Calculated properties

crystal & space group & functional & formation energy [eV per atom] \\
\hline
Zr3Co2PdAl3 & P-62m & PET-OMat-S (machine-learned potential) & -0.64 \\
Li2CaPbCl6 & R3 & DFT-PBEsol & -1.82 \\
rhombohedral ScSbSeTe$_{2}$ & R3m & PET-OMat-S+D3(BJ) (machine-learned potential) & -0.79 \\
monoclinic K$_{4}$NiPdTe$_{4}$ & C2/m & DFT-PBEsol & -0.72 \\